Computed values

- intermetallic RuNi₄ (R3̄m): HSE (remark: doubtful: the cell isn't fully relaxed) near-Fermi-level density of states (DOS, window half-width ≈ 0.2 eV) 0.473 states/eV per atom, spin polarization near EF -47.39 %, maximum atom-resolved spin moment 1.299 Bohr magnetons
- α-IrV (Cmmm): HSE near-Fermi-level density of states (DOS, window half-width ≈ 0.2 eV) 0.149 states/eV per atom
- Mg3Sc3Zn2Al (P-62m): DFT-LDA (remark: doubtful) near-Fermi-level density of states (DOS, window half-width ≈ 0.2 eV) 0.739 states/eV per atom
- Sc₂SeTe (R3̄m): GGA-PBEsol near-Fermi-level density of states (DOS, window half-width ≈ 0.2 eV) 0.558 states/eV per atom, ⟨vF⟩ 3.343 10⁵ m/s, Voigt–Reuss–Hill shear modulus 37.42 GPa, E_Hill 96.96 GPa, elastic constant C11 124.2 GPa, elastic constant C12 51.26 GPa
- C₅Si₃TiW (P3m1): HSE (remark: doubtful: the cell's symmetry or starting geometry may have kept it from a lower structure) near-Fermi-level density of states (DOS, window half-width ≈ 0.2 eV) 0.241 states/eV per atom
- WNbO₄ (tungsten niobium oxide) (Imm2): SOGGA near-Fermi-level density of states (DOS, window half-width ≈ 0.2 eV) 0.364 states/eV per atom
- ZrCd2 (Fddd), on the lattice of ZrSn2: DFT-LDA near-Fermi-level density of states (DOS, window half-width ≈ 0.2 eV) 1.134 states/eV per atom
- WAlO4 (Cmmm), +3.6% biaxial strain in the (010) plane, other dimensions held: DFT-LDA near-Fermi-level density of states (DOS, window half-width ≈ 0.2 eV) 0.247 states/eV per atom
- BaCaAu₄Si₄ (barium calcium gold silicide) (Cmmm): DFT-LDA near-Fermi-level density of states (DOS, window half-width ≈ 0.2 eV) 0.355 states/eV per atom
- Ba₂IrZnO₆ (barium iridium zinc oxide) (Fm3̄m), (001) biaxial strain, ε = -2%: SCAN+rVV10 (remark: not the ground state) near-Fermi-level density of states (DOS, window half-width ≈ 0.2 eV) 0.921 states/eV per atom, maximum atom-resolved spin moment 0.000 Bohr magnetons
- CN₂Nb₂V (Cm): BLYP near-Fermi-level density of states (DOS, window half-width ≈ 0.2 eV) 0.503 states/eV per atom
- rhodium aluminide (RhAl) (P2/m): HSE near-Fermi-level density of states (DOS, window half-width ≈ 0.2 eV) 0.353 states/eV per atom